First-principles data

Within HSE06, Pb3S2Cl2 (C2/m) is found to have a calculated energy band gap of 2.28 eV.
Within r2SCAN, BaRhGa2 (No. 59) is found to have a calculated energy band gap of 0.00 eV.
Within HSE06, K4PbF6 (No. 167) is found to have a calculated energy band gap of 6.15 eV.
C10H2Cl4F3NO2 (No. 2) was studied in r2SCAN+rVV10, where its calculated energy band gap equals 2.84 eV.